DFT results

With harmonic transition-state theory on RPBE//rev-vdW-DF2, we obtain for the reaction ZrCpCl3* + H* → ZrCpCl2* + HCl* on Al-terminated D023-ZrAl3(110) (remark: the path's real top is probably higher; only an estimate, as no saddle converged) a log10 of the forward rate constant in s⁻¹ at 200 °C, per site at unit coverages of -0.5, a log10 of the forward rate constant in s⁻¹ at 300 °C, per site at unit coverages of 1.9, a log10 of the forward rate constant in s⁻¹ at 400 °C, per site at unit coverages of 3.6 and a log10 of the reverse rate constant in s⁻¹ at 300 °C, per site at unit coverages of 9.0.

Calculations on Hf migration by the vacancy mechanism in IrO2 (P42/mnm) (on Ir's site, paired with a vacancy of Ir) with PBEsol on r²SCAN geometries (remark: not checked against measurements; a structure wasn't relaxed in its final electronic state; activation energies built on it missed their lab check) yield a migration barrier Em (∥ [001]) of 4.79 eV, an upper limit on the migration energy for diffusion in all three dimensions of 4.79 eV and a peak energy of the highest impurity–vacancy exchange step, measured from the most strongly bound impurity–vacancy pair of 2.82 eV.

With HSE06 on r²SCAN geometries, we obtain for an O atom (bonded to 3 In and 1 Zn; 2.69 Å from the defect) at interstitial H (charge -1; as a hydroxyl; nearest metals In at 2.6 Å, In at 3.0 Å, In at 3.0 Å, In at 3.3 Å and In at 3.3 Å) in amorphous indium-zinc oxide (5:1 In:Zn) (remark: such values missed their lab check; a learned potential made the glass; the structure isn't a minimum in HSE06; it may ionize in a larger cell; metals trap two of the electrons, and in HSE06 such forms are almost never as stable as charge +1; includes a lasting rearrangement of the glass) a nuclear quadrupole coupling constant C_Q of ¹⁷O of -2.00 MHz.

Calculations on the transition state in the aqueous cleavage of the Ge-Si bond of Ge(SiH3)2(OH)-SiH3 (a cluster model of SiGe) by HF with H3O⁺ (3 further explicit waters, etchant at 1 mol/L, its parts already together, direct path with no adduct; at this point: Ge-F forms, Ge-Si breaks and 2 H transfers) with ωB97M-V/SMD//B3LYP-D4 yield a Ge(central)–Si(leaving) Wiberg index of 0.14, a partial charge on the central Ge from IAO population analysis of 0.81 e, an IAO charge q(Si) of the leaving atom of -0.09 e and a forming-bond Ge–F Wiberg index of 0.55.

With r²SCAN on r²SCAN+rVV10 geometries, we obtain for a freestanding AlN thin film with (10-10) orientation and 6 cation layers derived from the wurtzite structure (P63mc) (3×2 cell, bare, 1 Lu_Al per 92 Å² cell, dopants in the outermost cation layer) (remark: not checked against measurements) a solution energy (taking up rock-salt LuN and giving off wurtzite AlN) of 0.050 eV per Lu and a doping-induced change in the vacuum level difference (dopant-side surface minus opposite surface) of -0.73 eV.

With rev-vdW-DF2, we obtain for the elementary step cyclo[C(CH)CCCHCH(O)]* + O* -> cyclo[C(CH)CCCCH(O)]* + OH* on the Ir(100) surface (remark: not checked against measurements) a surface reaction energy ΔE, each adsorbate in its own cell of 0.37 eV.

With r²SCAN, we obtain for the (0001) face of trigonal O2 Si1 (P3121, No. 152) (α-quartz structure, 16.2 Å slab, cut between atomic planes 0.54 Å apart, with O outermost on both sides, reconstructed in a cell of 4.91 × 8.51 Å, for the O atom 0.32 Å below the outermost atom) (remark: the slab may have begun to change phase, so it may depend on the thickness; the clean faces are a reconstruction, which may need heat to form; may depend on the slab's thickness) a q_Bader of -1.63 e and a minimum O-Si distance of 1.609 Å.

Calculations on a Cl atom (in Cl4W; bonded to W) of the adsorbed product of the step WCl5 → WCl4* + Cl* on bare (111)-oriented palladium surface (coverage = 0.95/nm2) with RPBE ΔSCF on r²SCAN+rVV10 geometries (remark: not checked against measurements; the product may have lower forms) yield a BE(Cl 2p3/2) + Φ(adsorbate-free surface) − BE(Cl 2p3/2, Cl bonded to H in HCl gas) of -4.16 eV.

With HSE06 on r²SCAN geometries, we obtain for an O atom (bonded to 1 Ga and 3 Zn; 3.01 Å from the defect) at an O vacancy (charge 0; the missing O was bonded to 1 Ga and 2 Zn; nearest metals Ga at 1.5 Å, Zn at 1.5 Å, Zn at 2.1 Å, Ga at 3.2 Å and Zn at 3.4 Å) in amorphous gallium-zinc oxide (1:2 Ga:Zn) (remark: such values missed their lab check; a learned potential made the glass) a nuclear quadrupole coupling constant C_Q of ¹⁷O of 2.10 MHz.

With r²SCAN on HSE06 geometries, we obtain for Zn_In–Ga_In in bixbyite In2O3 (Ia-3, No. 206) (charge 0, spin 1/2, on the In site with 6 O at a mean 2.18 Å and the In site with 6 O at a mean 2.19 Å, about C1 symmetry, nucleus: O with 1 Ga at 1.97 Å and 2 In at 2.20 to 2.23 Å, 2.74 Å from the atom with the most spin) (remark: a lower, rearranged state exists; in a test radical the isotropic part was over 25% off the all-electron value) an isotropic ¹⁷O HFCC of -9.52 MHz and a ¹⁷O anisotropic hfi parameter (A∥ − a)/2 of -11.5 MHz.

With GGA-PBEsol, we obtain for the band of the antisymmetric Mo-N stretch of NH bonded to three Mo (the lower in wavenumber of 2 such; one mode per cell) at the reacting site after the step NH2* → NH* + H* (earlier: NH2 is adsorbed alone) on Mo(110) with no preadsorbed species (A_cell = 1.1 nm²) (remark: such values missed their lab check in r2SCAN+rVV10; the product may have lower forms) a harmonic vibrational wavenumber ν̃ of 342 cm-1.

Calculations on Mg_Ga–As_N in wurtzite GaN (P63mc, No. 186) (charge 0, spin 1/2, about C3v symmetry, nucleus: Ga with 4 N at 1.91 to 1.96 Å, 3.7 Å from the atom with the most spin, mean of 6 alike) with DD-PBE0 on HSE06 geometries (remark: the isotropic part lacks core polarization) yield a ⁶⁹Ga isotropic hyperfine coupling of -7.84 MHz and a dipolar hyperfine coupling T(⁶⁹Ga) (A∥ = A_iso + 2T) of 0.25 MHz.